First-principles data

Formula & Symmetry & System & experimental value & Method & Remark & Result \\
\hline
tetragonal La4 Sc1 Y4(001) surface & #139 & 7.6 Å film & - & HSE06 & - & vacuum work function 2.7 eV \\
tetragonal Cu1 In4 Ni1(101) surface & #123 & 7.1 Å film & - & PET-OMat-S (machine-learned potential) & - & γ$_{surf}$ 0.7 J m⁻² \\
orthorhombic As2 Li9 Sb1 & #71 & - & - & PBEsol & - & hole eff. mass (directional harmonic avg.) 0.319 m_0; G$_{Hill}$ 31.11 GPa; VRH-averaged elastic modulus E 73.10 GPa; largest normal-mode wavenumber at the simulation cell's Brillouin-zone center 457.6 cm^-1; Li$_3$Sb–Li$_3$As mixing energy (Fm$\bar{3}$m endmembers as reference) 7.715 meV atom⁻¹; Poisson's ratio (Voigt–Reuss–Hill average) 0.175 \\
hexagonal Mo1 Ni7 & #187 & - & - & LDA & - & density of electronic states g(E) within roughly 0.4 eV on either side of the Fermi level 1.423 states/eV per atom \\
cubic Co3 Cr1 S4 & #215 & - & - & PBEsol & - & density of electronic states g(E) within roughly 0.4 eV on either side of the Fermi level 0.945 states/eV per atom \\
wurtz-stannite Ag$_2$CdGeS$_4$ & - & W$_\text{Ag}$ center, 1 in 8 & undoped Ag2CdGeS4 (orthorhombic, Pna2_1, Pna21): band gap 2.32 eV & DD-r2SCANH & - & theoretical largest gap near E$_F$ 0.759 eV; theoretical energy gap between occupied and unoccupied states 0.759 eV; cell spin magnetic moment 1 Bohr magnetons; largest single-site spin moment (m$_{max}$) 0.743 Bohr magnetons \\
trigonal S7 Se3 Sn4 Zr1 & #156 & I$_\text{Se}$ center (site 1 of 3), 1 in 9 & - & LDA & doubtful: it includes the strain energy of another functional's geometry & substitution energy E$_{sub}$ -0.3 eV \\
Rb2LiVS4 & Fddd & (010) surface, 6.5 Å film & - & HSE06 & - & theoretical lowest direct bandgap 2.847 eV \\
TiCoPtGa & - & (100) film, about 10 Å thick, with Al for the outermost Ga & - & HSE06 & - & theoretical band gap E$_g$ 0.0 eV \\
tetragonal Ag1 Al1 S4 Zn2 & #121 & Ga$_\text{Zn}$ center, 1 in 8 & - & WC & - & theoretical largest gap near E$_F$ 1.315 eV; theoretical energy gap between occupied and unoccupied states 0.000 eV \\
tetragonal Cu4 Pd4 Pt1 & #139 & - & - & optPBE-vdW & - & density of electronic states g(E) within roughly 0.2 eV on either side of the Fermi level 0.763 states/eV per atom \\
tetragonal Ag1 As1 Li2 S4 & #121 & - & - & PBEsol & - & volume per atom 20 Å3/atom \\